| crystal | space group | case | theory | remark | result |
|---|---|---|---|---|---|
| HfZrO4 | Pc | Ga on Hf's site next to Y on Zr's site, polar orthorhombic phase, Hf and Zr in alternate (001) planes, charge 0, atom: Y with 8 O at 2.17 to 3.00 Å, part of the defect | HSE06 ΔSCF on r²SCAN geometries | such values missed their lab check, which had only other elements | ΔEB(Y 3d) relative to Y_Hf (q = -1) 0.30 eV |
| monoclinic ZrO2 | P21/c | Si on Zr's site next to Y on Zr's site, charge -1, atom: Y with 7 O at 2.14 to 2.39 Å, part of the defect | PBEsol ΔSCF on r²SCAN geometries | such values missed their lab check, which had only other elements | ΔEB(Y 3d) relative to Y_Zr (q = -1) 0.41 eV |